Calculated properties

crystal; symmetry; case; theory; remark; result
GaAl7N8; Cm; Ga-site vanadium, chemically ordered alloy; DFT (r2SCAN); -; "shortest V–N separation, defect charge -1 2.05 Å; Δr(V) from the lattice site, q = -1 0.08 Å"
vanadium on Mo's site in free-standing monolayer MoSi2N4; -; -; hybrid DFT (HSE06); such sites, shapes and spins missed their lab check; "distance from V to the nearest N atom, charge state q = -1 2.03 Å; net atomic charge of V from Bader analysis, charge state -1 1.76 e"